Compound	Case	Theory	Remark	Segregation energy from the film's middle (negative if favorable) [eV per Ta]
isolated slab with 6 metal-atom layers built from bulk ferroelectric Pca21 Hf0.5Zr0.5O2 in the (001) orientation	polar axis c, Hf and Zr in alternate planes, 1×2 cell, with 2 × (OH⁻ added on the positive face and H⁺ added on the negative face), doped with 1 Ta for Hf and 1 N for O per 53 Å² cell, dopants in the outermost cation layer at the polarization's positive face	r2SCAN+rVV10	this method missed its lab check; includes a lasting rearrangement of the host	-1.429